Simulation summary

1. CoIr3 [Pm-3m]: DFT-r2SCAN net magnetic moment μ 0.00 Bohr magnetons per atom
2. KAmHfZrO6 [Cm]: DFT-r2SCAN net magnetic moment μ 0.60 Bohr magnetons per atom
3. Bi2CuIrO6 [P-1]: r2SCAN+U net magnetic moment μ 0.01 Bohr magnetons per atom
4. Li2CeAgBi2 [P-3m1]: DFT-r2SCAN net magnetic moment μ 0.00 Bohr magnetons per atom
5. V3Zn4 [P63/m]: DFT-r2SCAN net magnetic moment μ 0.00 Bohr magnetons per atom
6. V3Co20B6 [Fm-3m]: DFT-r2SCAN net magnetic moment μ 0.74 Bohr magnetons per atom
7. IrSe2Br12 [C2/m]: r2SCAN+rVV10 net magnetic moment μ 0.07 Bohr magnetons per atom
8. HfV4Mn5 [P4/mmm]: DFT-r2SCAN net magnetic moment μ 0.36 Bohr magnetons per atom
9. Sr2CuOsO6 [I4/m]: r2SCAN+U net magnetic moment μ 0.10 Bohr magnetons per atom
10. Na2PbRhF8 [P2/m]: DFT-r2SCAN net magnetic moment μ 0.08 Bohr magnetons per atom
11. NaTlFeBr5 [C2/c]: r2SCAN+U+rVV10 net magnetic moment μ 0.00 Bohr magnetons per atom
12. Sr3Al2TaO9 [P-3m1]: DFT-r2SCAN net magnetic moment μ 0.00 Bohr magnetons per atom
13. VMoS4 [P-6m2]: r2SCAN+rVV10 net magnetic moment μ 0.16 Bohr magnetons per atom
14. FePd8Zn2 [Immm]: DFT-r2SCAN net magnetic moment μ 0.41 Bohr magnetons per atom
15. C12H24MnN10O10 [P-1]: r2SCAN+rVV10 net magnetic moment μ 0.09 Bohr magnetons per atom
16. VCr3Mn4 [Pmmm]: DFT-r2SCAN net magnetic moment μ 0.34 Bohr magnetons per atom